DFT results

Q: What does r²SCAN give for the copper tantalum niobium selenide Cu₆TaNbSe₈ (F4̄3m)?
A: The enthalpy of formation is -0.60 eV atom⁻¹.